ordered SnPbSTe₀.₅Se₀.₅ in Pm, No. 6, +2.4% strain applied along the [100] axis
functional: GLLB-SC
calculated band gap: 1.10 eV

B₆MgTi₂ in P6/mmm, No. 191, in the unit cell of MgSc₂B₆
functional: DFT-r2SCAN
density of states within about 0.2 eV of the Fermi level: 0.245 states/eV per atom

Al2Pd3Zn in P4/mmm, on the lattice of Mg2Pd3Zn
functional: N12
lowest optical phonon at the zone centre (negative if imaginary): 65.08 cm⁻¹

Ag₂F₆RbRh in R3̄, No. 148, +0.8% equibiaxial strain in (112̄0)
functional: DFT-r2SCAN
calculated band gap: 2.13 eV